DFT results

At the SCAN+rVV10 level, the In2SnMoO8 (010) surface (Cmmm) (10.4 Å thick) shows an EA of 5.92 eV. At the PET-OMat-S (machine-learned potential) level, Ga4Al3In3P4Sb6 (Cm) shows an average volume per atom of 27.8 Å^3/atom.